First-principles data

| compound | case | theory | remark | molecular adsorption energy (negative if bound) [eV] |
|---|---|---|---|---|
| amorphous HfO2 with 6.7 OH per nm², carrying the product of Mo(C6H6)2 → Mo(C6H6)* + C6H6 | H2 adsorbed, 1.19 nm² cell | r2SCAN+rVV10 | not checked against measurements; one patch of a glass that a learned potential made; the precursor's own reaction is doubtful; the reference surface relaxed to a lower form | -0.11 |
| clean TiN(100) | tricarbonyl(cycloheptatriene)molybdenum adsorbed on a full inhibitor layer of trimethoxy(propyl)silane (bound by Si(nPr)(OMe)3 → SiC5H13O2* + CH3O*; 1.7 per nm²), less one molecule per cell,, 1.78 nm² supercell | r2SCAN+rVV10 | not checked against measurements | -2.01 |
| Ru (10-10), bare | HfCl4 adsorbed on a full inhibitor layer of (dimethylamino)trimethylsilane (bound by SiMe3(NMe2) → SiC5H14N* + ½ H2; 2.2 per nm²), less one molecule per cell,, 0.92 nm² supercell | optB88-vdW//r2SCAN+rVV10 | not checked against measurements; its electronic state is in doubt; r2SCAN+rVV10's magnetism here may be an artefact | -3.18 |
| W (110), bare | H2O adsorbed on a full inhibitor layer of trimethoxy(phenyl)silane (bound by SiPh(OMe)3 → SiC9H13O3* + ½ H2; 1.3 per nm²), 1.48 nm² supercell | r2SCAN+rVV10 | this method missed its lab check on layers' densities and losses; includes a rearrangement of the surface; some of the layer's molecules broke further as it was packed | -0.92 |
| methylated amorphous SiO2 (a model of SiOCH), with 2.8 Si-CH3 and 1.4 OH per nm² | trihydrido(trimethylamine)aluminium adsorbed on a full inhibitor layer of (dimethylamino)trimethylsilane (bound by SiMe3(NMe2) + H* → SiC3H9* + C2H7N; 0.7 per nm²), 1.45 nm² cell | rev-vdW-DF2//r2SCAN+rVV10 | not checked against measurements; one patch of a glass that a learned potential made; the slab may have a lower form | -0.49 |